Calculated properties

r²SCAN run on ordered Zr0.75Ti0.25Zn (P4/mmm) finished: shear modulus = 53.2 GPa, Young's modulus = 138 GPa, Poisson ratio = 0.30, density = 6.89 g/cm³, hydrostatic bulk modulus = 113 GPa, universal anisotropy index = 1.7
r²SCAN run on manganese gallium chromium sulfide (MnGaCr4S8) (F-43m) finished: colour CIELAB (L*) = 61, colour CIELAB (a*) = -3, colour CIELAB (b*) = -3, colour CIELAB (C*) = 4
r²SCAN run on lanthanum rhodium phosphide (LaRh3P2) (C2/m) finished: bulk modulus = 171 GPa
r2SCAN+U run on chromium zirconium niobium oxide (CrZrNbO6) (P42nm) finished: mean Bader basin volume (Cr) = 7.9 Å³, mean Bader basin volume (Zr) = 10.0 Å³, mean Bader basin volume (Nb) = 8.9 Å³, mean Bader basin volume (O) = 12.8 Å³
r²SCAN run on palladium silver antimonide (Pd8AgSb2) (Immm) finished: interband ε2 (0.5 eV) = 60, interband ε2 (0.75 eV) = 51, interband ε2 (1 eV) = 49, interband ε2 (1.25 eV) = 33, interband ε2 (1.5 eV) = 25, interband ε2 (2 eV) = 18
r²SCAN run on hafnium tin antimonide (Hf6SnSb2) (P-62m) finished: plasma frequency = 1.59 eV, rms Fermi velocity = 2.74 ×10⁵ m/s, resistivity times mean free path = 58.9 ×10⁻¹⁶ Ω m², lowest plasma frequency = 1.57 eV, highest plasma frequency = 1.65 eV, resistivity times mean free path along best axis = 57.7 ×10⁻¹⁶ Ω m²
r2SCAN+rVV10 run on C10H14GeN6O4 (C2/c) finished: hole mass (along [10−1]) = 2.6 m_e, hole mass (along b) = 41 m_e
r2SCAN+rVV10 run on Cs3AsO3S (P21/m) finished: bulk modulus = 27 GPa